Simulation summary

hydroxyl-terminated bixbyite Y₂O₃(111) (3.1 bridging OH nm⁻²) with an additional 1.0 HF nm⁻² adsorbed, removal of one surface atom as H2O(g), 1.94 nm² cell
functional: rev-vdW-DF2//r2SCAN+rVV10
remark: not checked against measurements; a rebuilt layer, which a real surface needn't reach; an upper bound
energy of removal at the most favourable site found, using surface ligands where any are needed: 1.78 eV

short-circuited W(110)/Hf₀.₅Zr₀.₅O₂(001)/W(110) capacitor with a polar Pca2_1 film, 8 cation planes thick, ordered alloy, bcc W strained to fit the film, single domain, polarization counted from cubic fluorite, with Ge in place of all the outermost cations at its top interface, polarized toward the top interface
functional: r2SCAN+rVV10
remark: not checked against measurements
mean out-of-plane polar shift between the cation and anion sublattices in the bulk: 0.29 Å

θ-CuAl₂(101) (Al/Cu termination) with a NO adlayer, 1.41 nm² cell
functional: rev-vdW-DF2
remark: not checked against measurements; at best metastable in rev-vdW-DF2
integral adsorption energy per adsorbate at 0.7 nm⁻² (negative if bound): -3.11 eV

alpha-quartz silicon(IV) oxide in P3₂21, trigonal, defect pair of a Mg-on-Si substitution and Na in an interstitial position, charge 0, spin 1/2, about C1 symmetry, nucleus: Na with 6 O at 2.19 to 2.46 Å, part of the defect, 2.46 Å from the atom with the most spin
functional: r2SCAN on HSE06 geometries
sodium-23 electric quadrupole coupling constant eQV_zz/h: -5.54 MHz
spin density integrated over the atom's Voronoi cell: -0.003 electrons